formula; case; theory; remark; energy relative to the polar Pca21 film [meV per formula unit]
antipolar orthorhombic (Pbca) HfO2; clamped to the polar phase's (111) plane at -2% biaxial strain, in its own lowest orientation; r2SCAN; not checked against measurements; -23.0
polar Pca2₁ Hf0.5Zr0.5O2 containing Ga on 6.25% of cation sites together with compensating O-site vacancies on 1.56% of O sites; in-plane lattice fixed to the polar phase's (111) plane at +2% biaxial strain, most stable orientation of this phase, one Hf15Zr15Ga2O63 special quasirandom structure; r2SCAN+rVV10; not checked against measurements; 0.0
antipolar orthorhombic (Pbca) Hf0.5Zr0.5O2 with Ce on 6.25% of the cation sites; clamped to the polar phase's (001) plane at +2% biaxial strain, in its own lowest orientation, one quasi-random Hf15Zr15Ce2O64 cell; r2SCAN+rVV10; not checked against measurements; -17.7
tetragonal (P42/nmc) ZrO2 with Al on 6.25% of the cation sites and compensating vacancies on 1.56% of the O sites; clamped to the polar phase's (001) plane at 0% biaxial strain, in its own lowest orientation, one quasi-random Zr30Al2O63 cell; r2SCAN; the same calculation in r2SCAN+rVV10 missed its lab check; 1.1
polar Pca2₁ phase of HfO2 with 6.25 cat.% Si; in-plane lattice fixed to the polar phase's (001) plane at -1% biaxial strain, most stable orientation of this phase, one Hf30Si2O64 special quasirandom structure; r2SCAN; not checked against measurements; 0.0
charge-compensated Ba-doped tetragonal ZrO2 (P42/nmc) with Ba on 3.12% of cation sites and vacancies on 1.56% of O sites; in-plane lattice fixed to the polar phase's (111) plane at +1% biaxial strain, most stable orientation of this phase, one Zr31BaO63 special quasirandom structure; r2SCAN+rVV10; "this method missed its lab check; the tetragonal cell is distorted, and is tetragonal only on average"; 18.4
tetragonal (P42/nmc) HfO2 with Ba on 3.12% of the cation sites and compensating vacancies on 1.56% of the O sites; clamped to the polar phase's (001) plane at -2% biaxial strain, in its own lowest orientation, one quasi-random Hf31BaO63 cell; HSE06 on r2SCAN+rVV10 geometries; "the same calculation in r2SCAN+rVV10 missed its lab check; the tetragonal cell is distorted, and is tetragonal only on average"; 49.3
charge-compensated Mg-doped tetragonal HfO2 (P42/nmc) with Mg on 3.12% of cation sites and vacancies on 1.56% of O sites; in-plane lattice fixed to the polar phase's (001) plane at -1% biaxial strain, most stable orientation of this phase, one Hf31MgO63 special quasirandom structure; LDA; "the same calculation in r2SCAN+rVV10 missed its lab check; the tetragonal cell is distorted, and is tetragonal only on average"; 46.4
polar orthorhombic (Pca21) ZrO2 with Ti on 6.25% of the cation sites; clamped to the polar phase's (111) plane at 0% biaxial strain, in its own lowest orientation, one quasi-random Zr30Ti2O64 cell; LDA; not checked against measurements; 0.0
polar orthorhombic (Pca21) Hf0.5Zr0.5O2 with La on 6.25% of the cation sites and compensating vacancies on 1.56% of the O sites; clamped to the polar phase's (111) plane at -3% biaxial strain, in its own lowest orientation, one quasi-random Hf15Zr15La2O63 cell; HSE06 on r2SCAN+rVV10 geometries; not checked against measurements; -1.5
antipolar Pbca-ZrO2 with 3.12% of the host cations replaced by magnesium and 1.56% of the oxygen sites left vacant to compensate; in-plane lattice fixed to the polar phase's (111) plane at -2% biaxial strain, most stable orientation of this phase, one Zr31MgO63 special quasirandom structure; r2SCAN; not checked against measurements; -14.2
polar orthorhombic (Pca21) ZrO2; clamped to the polar phase's (111) plane at +2% biaxial strain, in its own lowest orientation; HSE06 on r2SCAN+rVV10 geometries; not checked against measurements; 0.0
antipolar Pbca-ZrO2 with 6.25% of the host cations replaced by gadolinium and 1.56% of the oxygen sites left vacant to compensate; in-plane lattice fixed to the polar phase's (001) plane at +2% biaxial strain, most stable orientation of this phase, one Zr30Gd2O63 special quasirandom structure; r2SCAN+rVV10; not checked against measurements; -18.1
monoclinic (P21/c) HfO2 with Ca on 3.12% of the cation sites and compensating vacancies on 1.56% of the O sites; clamped to the polar phase's (001) plane at -3% biaxial strain, in its own lowest orientation, one quasi-random Hf31CaO63 cell; r2SCAN; not checked against measurements; -43.6
polar Pca2₁ ZrO2 containing Sr on 3.12% of cation sites together with compensating O-site vacancies on 1.56% of O sites; in-plane lattice fixed to the polar phase's (111) plane at -1% biaxial strain, most stable orientation of this phase, one Zr31SrO63 special quasirandom structure; PBEsol; not checked against measurements; 0.0
HfO2 in the tetragonal P42/nmc phase with 6.25% titanium substitution on the cation sublattice; in-plane lattice fixed to the polar phase's (001) plane at -3% biaxial strain, most stable orientation of this phase, one Hf30Ti2O64 special quasirandom structure; PBEsol; "the same calculation in r2SCAN+rVV10 missed its lab check; the tetragonal cell is distorted, and is tetragonal only on average"; 22.0